Computed values

Task: estimate the PET-OMAD-S (machine-learned potential) result for Ba2Zn2SiSn (space group P-6m2) (remark: without LO-TO splitting).
Answer: highest zone-center phonon 224 cm-1